Calculated properties

Task: estimate the DD-r²SCAN result for C on As's site next to a vacancy of As in zinc-blende GaAs in F-43m (in its lowest form at each charge).
Answer: lowest principal value of the elastic dipole (positive if it expands the crystal) (charge 0) -24.2 eV, middle principal value of the elastic dipole (positive if it expands the crystal) (charge 0) -14.2 eV and highest principal value of the elastic dipole (positive if it expands the crystal) (charge 0) -10.2 eV